{"compound": "amorphous In-Zn oxide (In:Zn = 5:1)", "system": "In atom (bonded to 6 O; 3.11 Å from the defect) at interstitial H (charge -1; as H on metal; nearest metals In at 1.8 Å, In at 2.6 Å, In at 2.7 Å, In at 3.0 Å and In at 3.1 Å)", "method": "r2SCAN", "remark": "not checked against measurements; a learned potential made the glass; usually not the lowest form at this charge; without the cell's charged background, about 0.2 eV higher per unit of positive charge; with the core hole its sign may differ", "initial-state In 1s binding-energy shift (relative to its element's mean in the defect-free film) [eV]": -0.32, "initial-state In 1s binding-energy shift (relative to the same atom without the defect) [eV]": 0.09}
{"compound": "the reaction CH3NHCH2* → CH3NHCH* + H* on Al/Co-terminated CoAl(110)", "method": "RPBE//rev-vdW-DF2", "remark": "not checked against measurements", "reaction energy (each species adsorbed separately) [eV]": -0.29}